Simulation summary

Task: estimate the ωB97X-D3(BJ) result for the gas-phase abstraction Rh(cod)Cp + Br → Rh(cyclo[CH2CH2CHCHCH2CHCHCH])Cp + HBr (cod: 1,5-cyclooctadiene).
Answer: Hirshfeld charge on the Rh in the first product 0.35 e, Br-H distance (new bond in the second product) 1.42 Å, Br-H Mayer bond order (new bond in the second product) 0.99 and Hirshfeld charge on the Br in the second product -0.10 e